With r²SCAN ΔSCF on r²SCAN+rVV10 geometries, we obtain for a surface Al atom (bonded to 3 N, and to Cl of the adsorbate; level with the adsorbate-free surface's top heavy atom) beside reacted SiHCl3 (split into Cl2HSi (on Al and N) and Cl (on Al)) on clean AlN(10-10) (adsorbed at a surface density of 1.08 × 10¹⁴ per cm²) (remark: its lab check passed, but had no case like this; other products may be lower) a binding energy offset of the aluminum 2p3/2 photoemission peak from the substrate's own peak of 1.24 eV, an Al 2p3/2 initial-state shift vs. the substrate line of 1.07 eV and a final-state term of ΔE_B(Al 2p3/2) relative to the substrate peak of 0.17 eV.
With r²SCAN ΔSCF on r²SCAN+rVV10 geometries, we obtain for a surface Al atom (bonded to 3 O, and to I of the adsorbate; 0.2 Å above the adsorbate-free surface's top heavy atom) beside intact adsorbed HI on pristine α-Al₂O₃(0001) (adsorbed at a surface density of 0.73 × 10¹⁴ per cm²) (remark: its lab check passed, but had no case like this; at best metastable, as a reacted form is lower) a binding energy offset of the aluminum 2p3/2 photoemission peak from the substrate's own peak of -0.02 eV, an Al 2p3/2 initial-state shift vs. the substrate line of -0.24 eV and a final-state term of ΔE_B(Al 2p3/2) relative to the substrate peak of 0.22 eV.
With RPBE ΔSCF on r²SCAN+rVV10 geometries, we obtain for an Al atom (in CH3Al; bonded to C, and to 3 Co of the surface) of reacted AlHMe2 (split into CH3Al (on Co), H (on Co) and CH3 (on Co)) on bare Co(0001) (coverage 1.19 per nm²) (remark: not checked against measurements; other products may be lower) a core-level Al 2p3/2 binding-energy shift (relative to Al bonded to H and 2 C in gaseous AlHMe2, after adding the adsorbate-free surface's work function) of -2.46 eV.
With r²SCAN ΔSCF on r²SCAN+rVV10 geometries, we obtain for an Al atom (bonded to 3 C, and to O of the surface) of intact adsorbed AlEt3 on F/a-HfO₂ at 6.7 F atoms nm⁻² (adsorbed at a surface density of 0.84 × 10¹⁴ per cm²) (remark: not checked against measurements; one small patch, and a learned potential made the glass; the surface is metastable, as it has a lower form) a ΔE_B(Al 2p3/2) vs. gas-phase Al(C2H5)3 (Al bonded to 3 C) of -0.81 eV, an initial-state part of the Al 2p3/2 shift (relative to Al bonded to 3 C in gaseous AlEt3) of 0.56 eV and a final-state (screening) part of the Al 2p3/2 shift (relative to Al bonded to 3 C in gaseous AlEt3) of -1.37 eV.
With r²SCAN ΔSCF on r²SCAN+rVV10 geometries, we obtain for an Al atom (bonded to O and 2 C, and to O of the surface) of intact adsorbed AlMe2(OiPr) on F-covered α-cristobalite SiO₂(101) (F coverage = 4.9 nm⁻²) (adsorbed at a surface density of 0.61 × 10¹⁴ per cm²) (remark: not checked against measurements) an Al 2p3/2 BE shift from Al coordinated to O and 2 C in dimethylaluminum isopropoxide (DMAI) vapor of 0.57 eV, an initial-state part of the Al 2p3/2 shift (relative to Al bonded to O and 2 C in gaseous AlMe2(OiPr)) of 1.31 eV and a final-state effect on the Al 2p3/2 binding-energy shift with respect to Al bonded to O and 2 C in gaseous dimethylaluminum isopropoxide of -0.74 eV.
With RPBE ΔSCF on r²SCAN+rVV10 geometries, we obtain for an Al atom (in AlCl2; bonded to 2 Cl, and to 2 Pt of the surface) of the adsorbed product of the step AlCl3 → AlCl2* + Cl* on bare Pt(111) (coverage 0.94 per nm²) (remark: not checked against measurements; the program warned about the relaxation's electronic state; the product may have lower forms) a XPS chemical shift of Al 2p3/2 vs. Al bonded to 3 Cl in AlCl₃(g) (adsorbate-free surface work function added) of -3.72 eV.
Calculations on an Al atom (in C4H10Al; bonded to 2 C, and to O of the surface) of reacted AlEt3 (split into C4H11AlO (with OH from the slab, with no bond to the surface) and C2H5 (on Si)) on Si0.5Ge0.5(100), with OH on each dimer's Si and H on its Ge, on alternate sides of the row (coverage 0.82 per nm²) with HSE06 ΔSCF on r²SCAN+rVV10 geometries (remark: not checked against measurements; one random arrangement of the alloy; other products may be lower) yield a ΔE_B(Al 2p3/2) vs. gas-phase Al(C2H5)3 (Al bonded to 3 C) of -0.38 eV.
With PBEsol ΔSCF on r²SCAN+rVV10 geometries, we obtain for an Al atom (bonded to 3 C, and to N of the surface) of intact adsorbed AlMe3 on β-Si₃N₄ (10-10) facet functionalized with NH₂ at 4.5/nm² and NH at 4.5/nm² (adsorbed at a surface density of 0.76 × 10¹⁴ per cm²) (remark: not checked against measurements) an Al 2p3/2 binding energy shift relative to Al bonded to 3 C in gas-phase trimethylaluminum of -2.87 eV.